DFT results

rev-vdW-DF2 run on reaction MoOCl4(g) + 2 SiH(CH3)3(g) → Mo(s) + 2 SiCl2(g) + CO(g) + 5/2 H2(g) + 5 CH3(g) (remark: this method missed its lab check, putting depositions too far uphill) finished: ΔE_el for the reaction = 14.08 eV, Gibbs free energy of reaction at 200 °C and 1 bar partial pressure of each gas = 7.83 eV, Gibbs free energy of reaction at 300 °C and 1 bar partial pressure of each gas = 6.74 eV, Gibbs free energy of reaction at 400 °C and 1 bar partial pressure of each gas = 5.64 eV